DFT results

formula; space group; theory; enthalpy of formation [eV atom⁻¹]
LiYHfZr; P3m1; rSCAN; 0.2